Simulation summary

compound & system & functional & remark & result \\
\hline
Co at the Σ7 (321)[-111] symmetric tilt grain boundary in fcc Ir & 1.21 solute atoms per nm² & DFT-PBEsol & the same calculation in r2SCAN missed its lab check & lowest segregation energy E_seg,min with respect to the most stable solute site in bulk Ir (negative if bound) -0.03 eV \\
reaction 1/2 Ni(s) + HI(g) → 1/2 NiI2(s) + 1/2 H2(g) & - & rev-vdW-DF2 & not checked against measurements & electronic contribution to the reaction energy -0.57 eV; free energy change of the reaction at 200 °C, 1 bar of each gas -0.11 eV; free energy change of the reaction at 300 °C, 1 bar of each gas -0.03 eV; free energy change of the reaction at 400 °C, 1 bar of each gas 0.06 eV \\
the gas-phase dissociative electron attachment e⁻ + ScCl2(NMe2) → ScCl2 + NMe2⁻ & - & CCSD(T)//ωB97X-D3(BJ) & not checked against measurements & thermochemical onset at 0 K 3.81 eV \\
non-crystalline Ga2O3 & O atom (bonded to 3 Ga; 1.54 Å from the defect) at interstitial H (charge +1; as a hydroxyl; nearest metals Ga at 2.3 Å, Ga at 2.4 Å, Ga at 2.4 Å, Ga at 2.5 Å and Ga at 2.9 Å) & HSE06 on r2SCAN geometries & such values missed their lab check; a learned potential made the glass & C_Q(¹⁷O) 3.51 MHz \\